DFT results

the (331) NbFe₂ surface (Fd3̄m, cubic) was studied in r²SCAN+rVV10, where its γ_surf equals 3.09 J m-2.
the (101) K₄Pt₅I₆Cl₁₂ surface (P1̄, triclinic) was studied in r2SCAN, where its γ_surf equals 0.10 J m-2.
Within r²SCAN+rVV10, the (010) K₄CdO₃ surface (Imm2, orthorhombic) is found to have a γ_surf of 0.33 J m-2.
the (112̄3) Cs₂NaMo₃O₉F₃ surface (R3, rhombohedral) was studied in r²SCAN+rVV10, where its γ_surf equals 0.52 J m-2.
The (103) surface of Y2Rh2IrAuHg2 (Pmmm) was studied in r²SCAN+rVV10, where its γ_surf equals 1.72 J m-2.
the (110) V₄MnCo₃ surface (Im3̄m, cubic) was studied in r2SCAN, where its γ_surf equals 2.70 J m-2.
the (130) NbV₂S surface (Cmcm, orthorhombic) was studied in r2SCAN, where its γ_surf equals 1.91 J m-2.
the (0001) TiSi₇C₈ surface (P3m1, trigonal) was studied in r2SCAN (remark: may be polar), where its γ_surf equals 3.62 J m-2.
the (011̄2) Li₂Fe₂Ru₂O₉ surface (P3c1, trigonal) was studied in r2SCAN, where its γ_surf equals 1.19 J m-2.
Within r2SCAN, the (101) surface of KNaMoO4 (Pnma) is found to have a γ_surf of 0.33 J m-2.
Within r2SCAN, the (201̄) Co₆Al₁₉ surface (C2/m, monoclinic) (NSP calculation) is found to have a γ_surf of 1.41 J m-2.
the (110) MgReO₃ surface (P1̄, triclinic) was studied in r2SCAN, where its γ_surf equals 1.39 J m-2.